Computed values

| crystal | space group | system | method | remark | result |
|---|---|---|---|---|---|
| Cd2ZnBe7Te10 | P-4m2, no. 115 | (001) surface plane | r²SCAN+rVV10 | - | surface energy σ 0.55 J m⁻² |
| Sc3H2S2 | R-3m, no. 166 | - | r2SCAN | - | theoretical density 3.39 g/cc; energy above the convex hull of competing phases 10 meV per atom; atomisation energy per atom 4.76 eV/atom; Fermi-level density of states 0.35 per eV per atom |
| In4Al | I4/m | - | r²SCAN+rVV10 | - | plasma energy along the a direction 9.88 eV; plasma frequency ωp along b 9.88 eV; ωp (E ∥ c) 10.16 eV; maximum plasma frequency over all directions 10.16 eV |
| ScHf2Ir2PtSnBiTe | Cm | - | r²SCAN with the gap of HSE06, with independent particles | - | extinction coefficient k of the film at 365 nm 2.40; film refractive index at 365 nm 4.06 |
| TaNb6Al | R-3m, no. 166 | (32-51) surface plane | r2SCAN | - | surface energy σ 2.48 J m⁻² |
| NiCuP4 | P2/m, no. 10 | spin-orbit: if heavy | phonons alone in r²SCAN, at 300 K | - | r2SCAN electron-phonon resistivity at 300 K, SOC-corrected where applicable 12.31 μΩ·cm; electron MFP at 300 K (r²SCAN, incl. SOC correction if any) 13.1 nm |
| Y3AlPo6 | Cmc21, no. 36 | - | HSEsol | - | calculated band gap Eg 1.28 eV |
| Li2BiAuO4 | I4/mcm, no. 140 | - | HSE06 | without LO-TO splitting | ω_max(Γ) 616 cm⁻¹ |
| Hg2Be3Se3 | Pmm2, no. 25 | - | r²SCAN+rVV10, with independent particles | - | extinction coefficient k of the film at 193 nm 1.58; film refractive index at 193 nm 2.98; absorber thickness for OD = 3 at λ = 193 nm 64 nm |
| Zn6As2Se3 | I-4m2, no. 119 | - | r²SCAN+rVV10 | - | volume 21.2 Å3/atom |
| CaNi2O4 | Pnma, no. 62 | - | r²SCAN+U | - | maximum local moment m_max 1.27 Bohr magnetons; magnetic polarization J 0.34 T; modulus of the electron spin polarization P(EF) 100 %; E(lowest non-FM order) − E(FM) 21 meV per magnetic atom |
| NaGaSnP2 | P63mc, no. 186 | temperature: 300, mass of: Na, mass: 7.0 | Boltzmann equation in r²SCAN+rVV10, with Na's mass set to 7 | - | average lattice thermal conductivity at 300 K (BTE, r2SCAN) with the atomic mass of one element changed 6.42 W/m-K; phonon thermal conductivity κph in the highest-κ direction at 300 K, from the Boltzmann equation with r2SCAN and a modified mass for one element 8.82 W/m-K; lattice thermal conductivity along the least conductive direction at 300 K (BTE, r2SCAN, one element's atomic mass modified) 1.64 W/m-K; lattice thermal conductivity anisotropy κ_max/κ_min at 300 K with one element's mass changed (BTE, r2SCAN) 5.37; orientationally averaged lattice thermal conductivity κl at 300 K with monoisotopic elements and mass substitution on one species (Peierls–Boltzmann equation, r2SCAN) 6.70 W/m-K; r²SCAN BTE mode-averaged phonon linewidth normalized by frequency at 300 K with mass substitution on one element 1.78 % |
| WMo6 | R-3m | (11-23) surface | r²SCAN+D4 | - | surface energy σ 3.65 J m⁻² |
| Dy6CdTiO12 | Cm, no. 8 | (010) surface plane | r2SCAN | - | surface energy σ 1.38 J m⁻² |
| Co2FeAu3O6 | C2/m | temperature: 300 | Boltzmann equation in the hybrid HSE06 | without scattering by spins, k-mesh untested | average lattice thermal conductivity at 300 K (HSE06) 27.9 W/m-K; smallest eigenvalue of κ_lat (HSE06, phonon BTE, T = 300 K) 24.41 W/m-K; highest-to-lowest directional ratio of lattice thermal conductivity κl at 300 K obtained by solving the BTE with HSE06 1.42 |
| Ag2BeSiO4 | I-4 | temperature: 300 | HSE06 | - | κph at 300 K along the most thermally conductive direction, from the BTE at the HSE06 level 3.44 W/m-K; directionally averaged lattice thermal conductivity κL of the isotopically pure crystal at 300 K from the HSE06 phonon BTE 3.28 W/m-K; four-phonon scattering fraction for heat-carrying phonons at 300 K (BTE, HSE06) 25.0 %; Λ50 at 300 K (phonon BTE, HSE06) 12.3 nm; 300 K lattice thermal conductivity (LTC) along a from the Peierls–Boltzmann equation using HSE06 3.44 W/m-K; lattice thermal conductivity along the b axis at 300 K from the Boltzmann transport equation with HSE06 3.44 W/m-K |